DFT results

Calculations on atomic Si adsorbed on Co/Si-terminated CoSi(100) precovered with 16.2 Si per nm² (1.17 nm² cell) with rev-vdW-DF2 (remark: the surface itself rearranges; the layer rearranges into a lower form than its reference; the layer is metastable) yield a net Bader charge on the adsorbate of 0.20 e, a work function change on adsorption of 0.15 eV and a highest harmonic wavenumber of the adsorbate of 257 cm-1. Calculations on the reaction Hf(TMEDA)* + 4 F* → Hf vacancy + HfF4(TMEDA)(g) (TMEDA = tetramethylethylenediamine) at a top Hf atom (originally bonded to 6 F) on HfF4 (100) (1.52 nm² cell) with RPBE//r2SCAN+rVV10 (remark: not checked against measurements) yield a desorption energy of the etch product of -1.06 eV. With r2SCAN ΔSCF on r2SCAN+rVV10 geometries, we obtain for a surface Ru atom (bonded to 6 Al and 4 Ru, and to O of the adsorbate; level with the adsorbate-free surface's top heavy atom; one of 4 alike) beside reacted H2O2 (split into 2 × OH (on Al and Ru)) on bare RuAl (110) substrate (coverage 1.00 per nm²) (remark: its lab check passed, but had no case like this; its calibration, in a metal, may not carry over; other products may be lower) a core-level Ru 3d5/2 binding energy (from the Fermi level, calibrated to one measured line) of 278.65 eV. Calculations on interstitial Zn in Si2ON2 (Cmc21) with DD-RSH-CAM (remark: a lower state may be missing; this method missed its lab check on levels) yield an emission width at 300 K (electron capture at charge +2) of 0.77 eV. With transition-state theory on r2SCAN+rVV10, we obtain for the reaction N-H* + HfCp2Cl2 → N-Hf(C5H5)2Cl* + HCl (HfCp2Cl2 = dichlorobis(cyclopentadienyl)hafnium) at a full inhibitor layer of acetylacetone (enol) (bound by Hacac + NH2* → C5H7O2* + NH3; 3.4 per nm²), less one molecule per cell, on amorphous Si3N4 with 4.3 NH2 and 4.3 NH per nm² (1.16 nm² cell, gas at 10 Pa) (remark: not checked against measurements; from a constrained structure, not a true saddle; its edge-sharing tetrahedra may be unusually reactive; one patch of a glass that a learned potential made; the products lie above the transition state; the slab has a lower form; with estimated vibrations) a log10 of the net rate per site in s⁻¹, ignoring competing reactions (150 °C) of -24.1, a log10 of the net rate per site in s⁻¹, ignoring competing reactions (250 °C) of -19.7 and a log10 of the net rate per site in s⁻¹, ignoring competing reactions (350 °C) of -16.9. Calculations on the reaction AlH(CH3)2* → Al(CH3)2* + H* on Al-terminated θ-CuAl2(001) precovered with 2.2 acac per nm² (1.83 nm² cell, acac: acetylacetonate) with harmonic transition-state theory on optB88-vdW//rev-vdW-DF2 (remark: the same calculation in rev-vdW-DF2 missed its lab check on clean surfaces' barriers; the surface itself rearranges; the layer has a lower arrangement that the search missed; counts from the reactant's rearranged layer) yield a log10 of the backward rate constant in s⁻¹ (300 °C, per site at unit coverages) of 8.9. With r2SCAN+rVV10, we obtain for the removal of one surface atom as InBr3(g) on Br-substituted bixbyite In2O3(111) (initially bare, 5.1 O nm⁻² replaced, 2 Br for each) (1.78 nm² cell) (remark: not checked against measurements; a rebuilt layer, which a real surface needn't reach; an upper bound) a removal energy (at the easiest site found, with any ligands taken from the surface) of 0.99 eV. With HSE06 (partly with r2SCAN force constants) + T-matrix and Boltzmann transport, we obtain for an interstitial zinc atom in AlN (aluminium nitride) (neutral, averaged over directions) (remark: the same calculation in r2SCAN missed its lab check) a lattice thermal conductivity at 300 K (1e17 defects/cm³) of 338 W/(m K), a lattice thermal conductivity at 300 K (1e18 defects/cm³) of 325 W/(m K), a lattice thermal conductivity at 300 K (1e19 defects/cm³) of 253 W/(m K), a lattice thermal conductivity at 300 K (1e20 defects/cm³) of 112 W/(m K) and a lattice thermal conductivity at 300 K (1e21 defects/cm³) of 35.4 W/(m K).